First-principles data

[detailed balance with unit sticking on rev-vdW-DF2] CH3N(CH3)CH2CH2NCH2 adsorbed on Al-terminated NiAl(100) (remark: this method missed its lab check on binding energies): log10(k_des/s⁻¹) at 200 °C = -15.2, log10(k_des/s⁻¹) at 300 °C = -9.0, log10(k_des/s⁻¹) at 400 °C = -4.7
[detailed balance with unit sticking on rev-vdW-DF2] AlH(CH3)Cl on the mixed aluminum/ruthenium-terminated RuAl (110) surface (remark: this method missed its lab check on binding energies): log10(k_des/s⁻¹) at 200 °C = -13.2, log10(k_des/s⁻¹) at 300 °C = -7.9, log10(k_des/s⁻¹) at 400 °C = -4.3
[detailed balance with unit sticking on rev-vdW-DF2] CH3CH2CH2CH3 on the Al/Cu-terminated η2-CuAl(001) surface, with a the longest and b the shortest cell axis (remark: this method missed its lab check on binding energies): log10(k_des/s⁻¹) at 200 °C = 11.5, log10(k_des/s⁻¹) at 300 °C = 12.1, log10(k_des/s⁻¹) at 400 °C = 12.5